At the DFT (r2SCAN) level, tetragonal TaAuAl (P4/nmm) shows a bare conduction-electron plasma energy Ep of 4.69 eV, a smallest principal Drude plasma energy ħω_p of 2.97 eV, a lowest volume plasmon energy Ep of 17.30 eV, a fraction of incident sunlight absorbed by an opaque specimen of 43 %, a daylight transmission at 10 nm thickness of 19 % and a spectral width of the hyperbolic regime of 0.00 eV.
At the DFT (r2SCAN) level, tetragonal FeCoIr2Be2Si2 (P-4m2) shows a bare conduction-electron plasma energy Ep of 5.13 eV, a smallest principal Drude plasma energy ħω_p of 5.03 eV, a lowest volume plasmon energy Ep of 22.99 eV, a fraction of incident sunlight absorbed by an opaque specimen of 48 %, a daylight transmission at 10 nm thickness of 29 % and a spectral width of the hyperbolic regime of 0.00 eV.
According to DFT (r2SCAN), orthorhombic La2RhPtGe4 (Amm2) has a bare conduction-electron plasma energy Ep of 4.45 eV, a smallest principal Drude plasma energy ħω_p of 2.47 eV, a lowest volume plasmon energy Ep of 13.28 eV, a fraction of incident sunlight absorbed by an opaque specimen of 45 %, a daylight transmission at 10 nm thickness of 31 % and a spectral width of the hyperbolic regime of 0.00 eV.
At the DFT (r2SCAN) level, hexagonal Co6RhIr (P-6m2) shows a bare conduction-electron plasma energy Ep of 5.27 eV, a smallest principal Drude plasma energy ħω_p of 5.16 eV, a localised surface plasmon Q factor (−ε1/ε2) for 633 nm light of 0.15, a fraction of incident sunlight absorbed by an opaque specimen of 33 %, a daylight transmission at 10 nm thickness of 10 % and a spectral width of the hyperbolic regime of 0.00 eV.